Simulation summary

We ran r2SCAN + T-matrix and Boltzmann transport on interstitial Fe in C (space group Fd-3m) (charge +2, no free-carrier scattering, 1e20 defects/cm³, 300 K, relaxation-time approximation) (remark: this method missed its lab check on dopants that give free carriers) and found that its phonon frequency at 50% cumulative lattice thermal conductivity is 3.6 THz and its phonon MFP Λ at κ_cum/κL = 50% is 1100 nm.
When silver incorporated on the indium sublattice (AgIn) in indium gallium zinc oxide (ZnInGaO4) (space group R3m) (ordered model, neutral, 2 unpaired electrons, 1e20 defects/cm³, 300 K, relaxation-time approximation) is calculated with r2SCAN + T-matrix and Boltzmann transport (remark: this method missed its lab check; leaves out scattering by the defect's spin or reorientation; the change in the bonds probably reaches beyond the atoms calculated; the real, disordered material conducts heat much less well), the phonon frequency at 50% cumulative lattice thermal conductivity is 1.7 THz and the phonon MFP Λ at κ_cum/κL = 50% is 170 nm.
We ran r2SCAN + T-matrix and Boltzmann transport on sodium in an interstitial position (Na_i) in α-gallium nitride (charge +1, no free-carrier scattering, 1e20 defects/cm³, 300 K, relaxation-time approximation) (remark: this method missed its lab check on dopants that give free carriers; the defect's scattering is probably a little low) and found that its phonon frequency at 50% cumulative lattice thermal conductivity is 2.2 THz and its phonon MFP Λ at κ_cum/κL = 50% is 980 nm.
We ran HSE06 (partly with r2SCAN force constants) + T-matrix and Boltzmann transport on chromium incorporated on the gallium sublattice (CrGa) in β-gallium oxide (space group C2/m) (octahedral Ga site, charge +1, 2 unpaired electrons, no free-carrier scattering, 1e20 defects/cm³, 300 K, relaxation-time approximation) (remark: the same calculation in r2SCAN missed its lab check on dopants that give free carriers; the defect's scattering is probably a little low; leaves out scattering by the defect's spin or reorientation; the change in the bonds probably reaches beyond the atoms calculated) and found that its phonon frequency at 50% cumulative lattice thermal conductivity is 2.2 THz and its phonon MFP Λ at κ_cum/κL = 50% is 66 nm.